P substituting for S (3-fold site) in MgTi4S8 (space group R-3m) (1 in 32) was studied in PET-OMat-S (machine-learned potential), where its ΔE$_{sub}$ equals 1.7 eV.
Within DFT-LDA, tetragonal Tl$_2$ZnF$_4$ (001) (space group I4/mmm) (slab thickness = 6.9 Å) is found to have a surface energy of 0.2 J/m².